Task: estimate the ωB97M-V//r2SCAN+rVV10 with a CCSD(T) cluster correction result for the etch step (*O)3Si(OH) + HF(g) → (*O)3SiF + H2O(g) (HF replacing OH) on amorphous SiO2 with 4.1 OH per nm² (at a site where one Si atom starts bonded to O at 1.60, O at 1.63, O at 1.64, O at 1.64 Å, 1.45 nm² cell) (remark: r2SCAN+rVV10 missed its lab check on barriers; one patch of a glass that a learned potential made; one site of one small amorphous model; the surface is metastable, as it has a lower form).
Answer: reaction barrier with respect to the adsorbed reactant 1.49 eV